La3Zn3Al (C2/m)
functional: r2SCAN
NN Zn–Zn separation: 2.50 Å
minimum Zn–Al interatomic distance: 2.58 Å
minimum La–Zn interatomic distance: 3.13 Å
minimum La–Al interatomic distance: 3.17 Å

Ra2ScUO6 (Fm-3m, No. 225)
functional: r2SCAN+U
minimum Sc–O interatomic distance: 2.14 Å
minimum U–O interatomic distance: 2.16 Å
minimum Ra–O interatomic distance: 3.04 Å

La2Pt4BiSb3 (P-4m2)
functional: r2SCAN
minimum Pt–Sb interatomic distance: 2.58 Å
minimum Pt–Bi interatomic distance: 2.74 Å
minimum La–Pt interatomic distance: 3.39 Å

Cs6Au2OCl2 (C2/m, No. 12)
functional: r2SCAN+rVV10
minimum Cs–O interatomic distance: 2.84 Å
minimum Cs–Cl interatomic distance: 3.37 Å
minimum Cs–Au interatomic distance: 3.54 Å

Ba2CaC6O6N6 (R-3, No. 148)
functional: r2SCAN
minimum C–O interatomic distance: 1.29 Å
minimum C–N interatomic distance: 1.35 Å
minimum Ca–O interatomic distance: 2.35 Å
minimum Ba–O interatomic distance: 2.85 Å

MgCo2Ga2 (P4/mbm, No. 127)
functional: r2SCAN
minimum Co–Ga interatomic distance: 2.44 Å
minimum Mg–Co interatomic distance: 2.68 Å

Rb3TlMn2Br8 (P-3m1, No. 164)
functional: r2SCAN+U+rVV10
minimum Mn–Br interatomic distance: 2.43 Å
minimum Tl–Br interatomic distance: 3.11 Å
minimum Rb–Br interatomic distance: 3.25 Å

magnesium telluride (R-3m, No. 166)
functional: r2SCAN+rVV10
minimum Mg–Te interatomic distance: 2.78 Å

LaAuOTe (Cmme, No. 67)
functional: r2SCAN
minimum La–O interatomic distance: 2.42 Å
minimum Au–Te interatomic distance: 2.65 Å

Na6Ge2S7 (C2/c)
functional: r2SCAN
minimum Ge–S interatomic distance: 2.19 Å
minimum Na–S interatomic distance: 2.72 Å

Y2W2O9 (P21/c)
functional: r2SCAN
minimum W–O interatomic distance: 1.79 Å
minimum Y–O interatomic distance: 2.27 Å

MgPdRh2O6 (Cmmm)
functional: r2SCAN
minimum Pd–O interatomic distance: 1.94 Å
minimum Rh–O interatomic distance: 1.98 Å
minimum Mg–O interatomic distance: 2.17 Å

CsCl-type CaTl (Pm-3m, No. 221)
functional: r2SCAN
minimum Ca–Tl interatomic distance: 3.34 Å

Cu2SiTe4 (P-42m)
functional: r2SCAN+rVV10
minimum Cu–Te interatomic distance: 2.52 Å
minimum Si–Te interatomic distance: 2.53 Å

MgPdIn (Pnma, No. 62)
functional: r2SCAN
minimum Pd–In interatomic distance: 2.71 Å
minimum Mg–Pd interatomic distance: 2.76 Å

Ti2RhAl3 (P63/mmc)
functional: r2SCAN
minimum Rh–Al interatomic distance: 2.51 Å
minimum Ti–Al interatomic distance: 2.93 Å

Li4NiGeO6 (C2)
functional: r2SCAN+U
minimum Ni–O interatomic distance: 1.87 Å
minimum Ge–O interatomic distance: 1.89 Å
minimum Li–O interatomic distance: 1.99 Å

Ag3Au2Zn2 (Immm, No. 71)
functional: r2SCAN
minimum Au–Zn interatomic distance: 2.58 Å
minimum Ag–Zn interatomic distance: 2.67 Å
NN Ag–Ag separation: 2.90 Å

Cs4SrHg3F12 (Im-3m)
functional: r2SCAN
minimum Hg–F interatomic distance: 2.27 Å
minimum Sr–F interatomic distance: 2.36 Å
minimum Cs–F interatomic distance: 3.27 Å

KLiTcF6 (P-31c, No. 163)
functional: r2SCAN
minimum Tc–F interatomic distance: 1.94 Å
minimum Li–F interatomic distance: 2.04 Å
minimum K–F interatomic distance: 2.64 Å

Tl2Ca3O6 (Pbam, No. 55)
functional: r2SCAN
minimum Tl–O interatomic distance: 2.10 Å
minimum Ca–O interatomic distance: 2.30 Å

TiFe6P4 (P-6m2, No. 187)
functional: r2SCAN
minimum Fe–P interatomic distance: 2.15 Å
minimum Ti–P interatomic distance: 2.66 Å

La4Pd3Cu (Pmm2)
functional: r2SCAN
minimum Pd–Cu interatomic distance: 2.87 Å
NN Pd–Pd separation: 3.04 Å
minimum La–Pd interatomic distance: 3.07 Å

HfTiNbZn (P4mm, No. 99)
functional: r2SCAN
minimum Ti–Zn interatomic distance: 2.79 Å
minimum Ti–Nb interatomic distance: 2.80 Å
minimum Hf–Zn interatomic distance: 2.91 Å

Ca4AsAt5 (C2/m, No. 12)
functional: r2SCAN+rVV10
minimum Ca–As interatomic distance: 2.91 Å
minimum Ca–At interatomic distance: 3.19 Å

Tm10Mn13C18 (I-43m, No. 217)
functional: r2SCAN
NN C–C separation: 1.38 Å
minimum Mn–C interatomic distance: 1.87 Å
NN Mn–Mn separation: 2.23 Å
minimum Tm–C interatomic distance: 2.44 Å

Pd2InGa2 (P-3m1, No. 164)
functional: r2SCAN
minimum Pd–Ga interatomic distance: 2.49 Å
minimum Pd–In interatomic distance: 2.70 Å

NaRuOBr4 (C2/m)
functional: r2SCAN+rVV10
minimum Ru–O interatomic distance: 1.82 Å
minimum Ru–Br interatomic distance: 2.50 Å
minimum Na–Br interatomic distance: 3.05 Å

Y3RuIn5 (P-62m, No. 189)
functional: r2SCAN
minimum Ru–In interatomic distance: 2.86 Å
minimum Y–Ru interatomic distance: 2.90 Å
NN In–In separation: 2.91 Å

K3Ca2UTe6 (C2/m, No. 12)
functional: r2SCAN+rVV10
minimum U–Te interatomic distance: 3.01 Å
minimum Ca–Te interatomic distance: 3.18 Å
minimum K–Te interatomic distance: 3.45 Å

Sr3In2Ga2 (C2/m)
functional: r2SCAN
NN Ga–Ga separation: 2.51 Å
minimum In–Ga interatomic distance: 2.79 Å
minimum Sr–Ga interatomic distance: 3.32 Å

Y2InSi2 (P4/mbm, No. 127)
functional: r2SCAN
NN Si–Si separation: 2.35 Å
minimum In–Si interatomic distance: 2.89 Å
minimum Y–Si interatomic distance: 2.96 Å